Simulation summary

Within DFT-LDA, KCaBN2 in I-4m2 is found to have a formation energy of -0.91 eV per atom.
Within DFT (PBEsol), ZnSc2O4 spinel is found to have a formation energy of -2.98 eV per atom.
Within rVV10, Sn2ZrS4Te2 in P3m1 is found to have a formation energy of -0.65 eV per atom.
CdSnAsBi in #24 was studied in BEEF-vdW (remark: doubtful: it includes the strain energy of another functional's geometry), where its formation energy equals 0.02 eV per atom.
K3Sc3Se2STe3 in #8 was studied in PET-MAD-S 1.6 (machine-learned potential), where its formation energy equals -1.72 eV per atom.
Within BEEF-vdW, HfPd2Cu in #123 is found to have a formation energy of -0.46 eV per atom.
Within PET-MAD-S 1.6 (machine-learned potential), V5Sn in #65 is found to have a formation energy of -0.06 eV per atom.
Within DFT (PBEsol), PdIn3 in #63 is found to have a formation energy of -0.14 eV per atom.
Sr2PtP in #38 was studied in DFT (PBEsol), where its formation energy equals -0.92 eV per atom.
MgTiIrRh in #216 was studied in SevenNet-l3i5 (machine-learned potential), where its formation energy equals -0.79 eV per atom.
Cu2ZnSiS2Se2 in #42 was studied in PET-MAD-S 1.6 (machine-learned potential), where its formation energy equals -0.59 eV per atom.
Within LAK, SnPS3 in #148 (remark: doubtful: it includes the strain energy of another functional's geometry) is found to have a formation energy of -0.39 eV per atom.
Within DFT (PBEsol), Au4Ni3 in #139 is found to have a formation energy of 0.07 eV per atom.
Zr2CSb in #194 was studied in DFT (PBEsol), where its formation energy equals -0.89 eV per atom.
Within rev-vdW-DF2, HfSn2Se6 in C2/m is found to have a formation energy of -0.63 eV per atom.
Within r2SCAN meta-GGA, TaTiN2 in Pmn21 is found to have a formation energy of -1.17 eV per atom.